{"compound": "Na3Ag2F5", "space_group": "Immm", "system": "+2% uniaxial strain along [001]", "method": "DFT (PBE)", "strain energy per atom [meV atom⁻¹]": 0.766, "uniaxial stress (tension positive) [GPa]": 0.883}
{"compound": "Bi8Te9", "space_group": "R-3m", "system": "+2.25% biaxial strain in the (0001) plane", "method": "PET-MAD-S 1.6+D3(BJ) (machine-learned potential)", "strain energy per atom [meV atom⁻¹]": 4.801, "mean in-plane stress (negative in compression) [GPa]": 0.959}
{"compound": "orthorhombic ordered Ge0.25Si0.75", "space_group": "Fmm2", "system": "+2% biaxial strain in the (100) plane", "method": "DFT-LDA", "strain energy per atom [meV atom⁻¹]": 9.211, "mean in-plane stress (negative in compression) [GPa]": 3.405}
{"compound": "FePt2Ni9", "space_group": "P4/mmm", "system": "+3% biaxial strain in the (110) plane", "method": "EAM (force field)", "strain energy per atom [meV atom⁻¹]": 19.19, "mean in-plane stress (negative in compression) [GPa]": 8.657}
{"compound": "trigonal MoTi2CN2", "space_group": "P-3m1", "system": "+2.4% uniaxial strain along [1-100], other dimensions held", "method": "MACE-MPA-0 (machine-learned potential)", "strain energy per atom [meV atom⁻¹]": 6.855, "uniaxial stress (tension positive) [GPa]": 8.855}
{"compound": "rutile GeO2", "space_group": "P42/mnm", "system": "+2.4% biaxial strain in the (001) plane, other dimensions held", "method": "PET-OMAD-S (machine-learned potential)", "strain energy per atom [meV atom⁻¹]": 13.99, "mean in-plane stress (negative in compression) [GPa]": 9.048}
{"compound": "alpha-GeTe", "space_group": "R3m", "system": "+1.6% biaxial strain in the (11-20) plane", "method": "r2SCAN meta-GGA", "strain energy per atom [meV atom⁻¹]": 2.759, "mean in-plane stress (negative in compression) [GPa]": 1.052}
{"compound": "rocksalt PbTe", "system": "+0.8% biaxial strain in the (111) plane", "method": "GFN1-xTB (tight binding)", "strain energy per atom [meV atom⁻¹]": 0.897, "mean in-plane stress (negative in compression) [GPa]": 0.571}
{"compound": "cubic GaRbO2", "space_group": "Fd-3m", "system": "+2% biaxial strain in the (001) plane, other dimensions held", "method": "DFT (PBEsol)", "strain energy per atom [meV atom⁻¹]": 7.060}
{"compound": "rhombohedral ZnHgSSe", "space_group": "R3m", "system": "-1.2% uniaxial strain along [0001]", "method": "DFT (PBEsol)", "strain energy per atom [meV atom⁻¹]": 0.954, "uniaxial stress (tension positive) [GPa]": -0.989}
{"compound": "Bi2Se", "space_group": "P-3m1", "system": "+1% biaxial strain in the (10-10) plane", "method": "PET-MAD-S 1.6 (machine-learned potential)", "strain energy per atom [meV atom⁻¹]": 1.123, "mean in-plane stress (negative in compression) [GPa]": 0.553}
{"compound": "tetragonal CuW", "space_group": "P4/mmm", "system": "-3% biaxial strain in the (001) plane", "method": "DFT (PBE)", "remark": "doubtful", "strain energy per atom [meV atom⁻¹]": 24.43, "mean in-plane stress (negative in compression) [GPa]": -9.857}
{"compound": "Sc2InGaO6", "space_group": "R3", "system": "+3% uniaxial strain along [1-100], other dimensions held", "method": "r2SCAN meta-GGA", "strain energy per atom [meV atom⁻¹]": 9.961, "uniaxial stress (tension positive) [GPa]": 9.056}
{"compound": "trigonal SnGe6Pb", "space_group": "P3m1", "system": "+2.25% biaxial strain in the (0001) plane, other dimensions held", "method": "DFT-LDA", "remark": "doubtful", "strain energy per atom [meV atom⁻¹]": 10.69}
{"compound": "monoclinic AlGaO3", "space_group": "Cm", "system": "+0.75% biaxial strain in the (001) plane", "method": "MACE-MPA-0 (machine-learned potential)", "strain energy per atom [meV atom⁻¹]": 1.275, "mean in-plane stress (negative in compression) [GPa]": 2.636}
{"compound": "Ga4SbAs2P", "space_group": "P-42m", "system": "+3% biaxial strain in the (001) plane, other dimensions held", "method": "DFT (PBEsol)", "strain energy per atom [meV atom⁻¹]": 18.29, "mean in-plane stress (negative in compression) [GPa]": 3.898}